We ran rVV10 on SnGe<sub>7</sub>SSe<sub>7</sub> (space group Pm) and found that its calculated minimum direct band gap is 0.774 eV. We ran DFT-PBEsol on TiGe<sub>3</sub>O<sub>8</sub> (space group Immm) and found that its calculated band gap is 1.63 eV. We ran GFN1-xTB (tight binding) on Ge<sub>3</sub>Si (space group P3m1) (-1.5% biaxial strain in the (0001) plane) and found that its min. optical phonon freq. at Γ (imag. as negative) is 41.30 cm⁻¹. We ran DFT-PBEsol on SnGe<sub>3</sub>Si<sub>2</sub>N<sub>8</sub> (space group Imm2) (+2% biaxial strain in the (001) plane, other dimensions held) and found that its calculated band gap is 1.77 eV. When MgSiN<sub>2</sub> (space group R3m) is calculated with PBE+D4, the cell volume per atom is 11.0 Å³/atom. When CrFeSeTe (space group P3m1) is calculated with PW91 (remark: doubtful), the DOS near E<sub>F</sub> (about ±0.2 eV) is 0.496 states/eV per atom and the spin polarisation in the vicinity of the Fermi level is 83.00 %. We ran rev-vdW-DF2 on rock-salt SnSe (space group Fm-3m) (+1.5% biaxial strain in the (001) plane, other dimensions held) and found that its strain-induced change in total energy is 5.103 meV per atom and its mean in-plane stress (negative in compression) is 1.952 GPa. When Ag<sub>2</sub>CoSb (space group Fm-3m) is calculated with DFT-PBE (remark: not the ground state), the cell volume per atom is 18.1 Å³/atom.